Compound	Space group	Case	Method	Remark	Transverse orbital magnetoresistance Δρ/ρ (averaged over three axes, with field times mean free path at 100 T nm) [%]	Transverse orbital magnetoresistance Δρ/ρ (averaged over three axes, with field times mean free path at 1000 T nm) [%]	Longitudinal orbital magnetoresistance Δρ/ρ (averaged over three axes, with field times mean free path at 100 T nm) [%]	Longitudinal orbital magnetoresistance Δρ/ρ (averaged over three axes, with field times mean free path at 1000 T nm) [%]
La3Ta2N6	I4/mmm	r2SCAN structure	HSE06 + Boltzmann transport with a constant mean free path	not checked against measurements	0.53	30	0.20	10